Hf2SnS6 (space group No. 162); HSE06+D3; calculated smallest valence-to-conduction band gap at the same k-point: 1.918 eV; mh* (harmonic average over directions): 0.858 mₑ
Fr4HfTe4 (space group No. 121), (110) face, 16.4 Å film; MS0; calculated smallest valence-to-conduction band gap at the same k-point: 2.512 eV